DFT results

| Formula | Space group | Case | Functional | Remark | Result |
|---|---|---|---|---|---|
| amorphous indium-gallium oxide (3:1 In:Ga) | - | O atom (neighbours In at 2.04 Å (which has 5 O), In at 2.11 Å (6 O), In at 2.12 Å (6 O); 2.55 Å from the defect) at an O vacancy holding one H (charge -1; as H on metal; the missing O was bonded to 1 In and 2 Ga; nearest metals Ga at 1.7 Å, Ga at 1.9 Å, In at 2.0 Å, In at 3.2 Å and Ga at 3.2 Å) | DFT (r2SCAN) | such values missed their lab check; a learned potential made the glass; it may ionize in a larger cell; metals trap two of the electrons, and in HSE06 such forms are almost never as stable as charge +1 | ¹⁷O quadrupole coupling constant (C_Q) 2.88 MHz; EFG asymmetry parameter η 0.38 |
| GaP (gallium(III) phosphide) | - | phosphorus vacancy (V(P)), charge +1, atom: P with 4 Ga at 2.31 to 2.39 Å, 3.9 Å from the defect | DFT (r2SCAN) | the vacancy's electrons may be shared out unevenly | ground-state Bader charge of P -0.78 e; Bader charge difference Δq of P (defective minus pristine crystal) 0.02 e |
| diamond cubic Si | Fd-3m | interstitial F, charge +1, C2 symmetry, atom: the defect's F, with 2 Si as neighbours | DFT (r2SCAN) | - | largest wavenumber from the one-atom partial Hessian (rest of the lattice frozen) 552 cm-1; second-highest vibrational wavenumber from the single-atom partial Hessian (all other atoms frozen) 117 cm-1; Einstein wavenumber along the softest principal axis (all other atoms fixed) 106 cm-1 |
| hydroxyl-covered monoclinic ZrO2(-111) with a bridging OH density of 4.5 × 10¹⁴ cm⁻² | - | C atom (bonded to 3 H and C) of intact adsorbed acetic acid, adsorbed at a surface density of 0.75 × 10¹⁴ per cm² | r2SCAN ΔSCF on r2SCAN+rVV10 geometries | not checked against measurements; at best metastable, as a reacted form is lower; a bond of the surface opens | BE(C 1s) − BE(C 1s, C bonded to 3 H and C in AcOH gas) -1.31 eV; initial-state C 1s CLS vs. C with 3 H and one C as nearest neighbors in AcOH vapor -0.10 eV; relaxation contribution to the C 1s chemical shift, referenced to carbon bonded to 3 H and one C in the free AcOH molecule -1.21 eV |
| substitutional W impurity at a lattice site 1.2 Å beneath the (110) surface of Rh | - | - | rev-vdW-DF2 | this method missed its lab check on pure metals | substitution energy of W for Rh relative to bulk W and bulk Rh -1.29 eV; impurity segregation energy, E(this site) − E(same site type 5.2 Å deep) -0.19 eV |
| CH3NHCH2 adsorbed on Cu(111) | - | - | rev-vdW-DF2 | - | minimum adsorbate–surface C–Cu distance 2.03 Å; minimum adsorbate–surface N–Cu distance 2.06 Å; carbon–hydrogen bond length in the adsorbate 1.10 Å; carbon–nitrogen bond length in the adsorbate 1.48 Å; nitrogen–hydrogen bond length in the adsorbate 1.03 Å |
| an isolated pair of neutral C and Ga atoms | - | lowest electronic state found, relative to the separate atoms | scalar-relativistic LDA | not checked against measurements | potential energy of interaction with the atoms 1.5 Å apart -1.381 eV; potential energy of interaction with the atoms 1.6 Å apart -2.633 eV |
| the gas-phase reaction RhCl(CO)2 → RhCl(CO) + CO | - | - | a collision-limit estimate on ωB97M-V//PBE0-D3(BJ) | not checked against measurements; unsure, as CCSD(T) disagrees; spin-orbit coupling is treated only roughly | log10 k_∞ (s⁻¹), upper bound, 200 °C -1.1; log10 k_∞ (s⁻¹), upper bound, 300 °C 2.1; log10 k_∞ (s⁻¹), upper bound, 400 °C 4.4 |
| amorphous SiO2 with 4.1 OH/nm² | - | tricarbonyl(trimethylenemethane)ruthenium adsorbed on a full inhibitor layer of trimethoxy(phenyl)silane (bound by SiPh(OMe)3 + H* → SiC8H11O2* + CH4O; 2.1 per nm²), lateral cell area: 1.45 nm² | transition-state theory on ωB97M-V//r2SCAN+rVV10 | not checked against measurements; one patch of a glass that a learned potential made; the slab has a lower form; with estimated vibrations | activation energy of non-dissociative desorption at 250 °C (Arrhenius) 0.62 eV; log10 of the rate coefficient for molecular desorption in s⁻¹ at 150 °C 10.2; log10 of the rate coefficient for molecular desorption in s⁻¹ at 250 °C 11.6; log10 of the rate coefficient for molecular desorption in s⁻¹ at 350 °C 12.5 |
| process C2F5COF(g) + e⁻ → CF3CF2CO(g) + F⁺(g) + 2e⁻ | - | parent molecule: pentafluoropropionyl fluoride | B2GP-PLYP-D3(BJ)//ωB97X-D3(BJ) | this method's mean absolute error is over its lab check's limit | thermodynamic energy threshold E_thr at 0 K 22.31 eV |
| otherwise clean Si(001)-2×1 | - | reaction H* + H* → H2(g) (recombinative desorption) at neighbouring atoms of two dimers in one row (Ge-H and Ge-H), 2.36 nm² cell | r2SCAN+rVV10 | - | ZPE contribution to the activation energy -0.09 eV |
| WF6(ads) → WF5(ads) + F(ads) on Si-terminated tetragonal WSi2(112) | - | - | harmonic transition-state theory on optB88-vdW//rev-vdW-DF2 | the same calculation in rev-vdW-DF2 missed its lab check on barriers; the saddle is mainly another motion than the bond's breaking | log10 of the forward rate coefficient in s⁻¹ at 200 °C 10.4; log10 of the forward rate coefficient in s⁻¹ at 300 °C 10.6; log10 of the forward rate coefficient in s⁻¹ at 400 °C 10.8; 300 °C reverse rate constant per site at unit coverages, log10(k/s⁻¹) 0.6; common logarithm of the reaction probability per molecule striking the surface from the gas at 300 °C 0.0 |
| ZnTe (zinc telluride) | - | tungsten at an interstitial site (W(i)) | DD-RSH-CAM | a lower state may be missing; this method missed its lab check | maximum stable charge state 3 e; lowest value of q among the stable charge states -2 e |
| CH2CCH2 adsorbed on Ru(0001) | - | - | optB88-vdW//rev-vdW-DF2 | the same calculation in rev-vdW-DF2 missed its lab check on binding energies | harmonic ΔG_ads at 200 °C, 10 Pa -1.14 eV; harmonic ΔG_ads at 300 °C, 10 Pa -0.87 eV; harmonic ΔG_ads at 400 °C, 10 Pa -0.61 eV |
| freestanding (111)-oriented Hf0.5Zr0.5O2 thin film 5 cation layers thick, cut from the ferroelectric orthorhombic Pca2_1 phase | - | c as the polar axis, Hf layers alternating with Zr layers, 45 Å² surface cell with 1 H⁺ bound to the negative side and 1 NH2⁻ to the positive side | r2SCAN+rVV10 | not checked against measurements; sensitive to the arrangement of H | difference in vacuum energy level, positively poled face minus negatively poled face 0.21 eV; ionisation energy change ΔIE from the bare film (bulk band-edge reference, two-face average) -0.79 eV |
| polar orthorhombic (Pca21) Hf0.5Zr0.5O2 with Mg on 3.12% of the cation sites and compensating vacancies on 1.56% of the O sites | - | (001) film at -1% biaxial strain, one quasi-random Zr16Hf15MgO63 cell, single domain, axis 1 the long one and 3 along the polarization as counted from fluorite | r2SCAN+rVV10 | not checked against measurements | stiffness matrix element C44 88 GPa; stiffness matrix element C55 91 GPa; stiffness matrix element C66 131 GPa |
| amorphous Ga2O3 | - | Ga atom (bonded to 4 O; 3.65 Å from the defect) at an O vacancy holding two H (charge 0; as two H on metals; the missing O was bonded to 4 Ga; nearest metals Ga at 1.8 Å, Ga at 2.1 Å, Ga at 2.2 Å, Ga at 2.3 Å and Ga at 3.2 Å) | DFT (r2SCAN) | such values missed their lab check; a learned potential made the glass | ⁷¹Ga quadrupolar coupling constant C_Q -18.8 MHz; EFG asymmetry parameter η 0.65 |
| CH3N(CH2)CH3(ads) → CH3N(CH2)CH2(ads) + H(ads) on RhAl(110) with mixed Al/Rh termination | - | - | optB88-vdW//rev-vdW-DF2 | not checked against measurements | reaction energy with each species adsorbed separately 0.06 eV |
| bare α-Al2O3(0001) | - | ordered monolayer of the thiol C12H10S (R-SH → RS* + H*, R = biphenyl-4-yl, H* on a surface anion), 3.41 molecules per nm², 2 per cell | optB88-vdW on rev-vdW-DF2 geometries | not checked against measurements | grafting energy per molecule from the vapour onto the ungrafted surface (favourable when negative) -2.30 eV |
| ZnO (zinc(II) oxide) | - | zinc-site arsenic (As(Zn)), direction-averaged, q = +3, n_def = 1e20 cm⁻³, carrier-phonon scattering not included | r2SCAN + T-matrix and Boltzmann transport | this method missed its lab check on dopants that give free carriers; the defect's scattering is probably a little low | relative decrease in lattice thermal conductivity κ_L at room temperature 46 %; Δ(1/κ) at room temperature 18 m K/kW |
| CoH(PF3)4 on Co/Si-terminated CoSi(100) with 15.4 preadsorbed Si atoms per nm² | - | simulation cell of 1.56 nm² in the surface plane | r2SCAN+rVV10//rev-vdW-DF2 | the same calculation in rev-vdW-DF2 missed its lab check on clean surfaces; the layer is metastable; the slab's lower magnetic state isn't used | binding energy to the surface (negative if bound) -0.70 eV; adsorption energy relative to that on the clean surface (positive = destabilized) 0.13 eV |
| gas-phase dissociative electron attachment e⁻ + CH3CHFCH3 → iPr + F⁻ | - | parent molecule: 2-fluoropropane | PBE0-D3(BJ)//ωB97X-D3(BJ) | not checked against measurements | thermodynamic energy threshold E_thr at 0 K 1.51 eV |
| β-Si3N4 | P63/m | interstitial Fe, net spin 3 μB at charge -1 and 2 μB at charge -2, in a metastable form at charge -1 | HISS | this method missed its lab check | transition level ε(−1/−2) measured from the VBM 5.25 eV; transition level ε(−1/−2) measured down from the CBM 1.37 eV |
| aqueous [MoO(OH)2(H2O)3]⁺ | - | distorted octahedral, doublet | B3LYP-D4/C-PCM with no outer waters | - | d(O–H) of the most positively charged hydrogen 0.974 Å; zero-point vibrational energy 273.8 kJ/mol; ligancy of Mo 6 |